{"formula": "aqueous [Hf(OH)3(H2O)4]⁺", "case": "pentagonal bipyramidal, singlet", "xc": "B3LYP-D4/C-PCM with no outer waters", "length of the shortest Hf–OH bond [angstrom]": 2.021, "length of the longest hafnium–hydroxide bond [angstrom]": 2.034, "d_min(Hf–OH2) [angstrom]": 2.286, "Hf–H2O bond length (max) [angstrom]": 2.372}